First-principles data

TiBiSb (Ima2) was studied in r²SCAN, where its states at Fermi level with spin-orbit coupling equals 0.34 per eV per atom.

AlSn4 (P2/c) was studied in r²SCAN, where its states at Fermi level with spin-orbit coupling equals 0.46 per eV per atom.

La2Ni2Ir (Immm) was studied in r²SCAN, where its states at Fermi level with spin-orbit coupling equals 0.90 per eV per atom and its cohesive energy with spin-orbit coupling equals 5.11 eV/atom.

Within r²SCAN, MnPd3Pt3 (R-3) is found to have a states at Fermi level with spin-orbit coupling of 1.08 per eV per atom.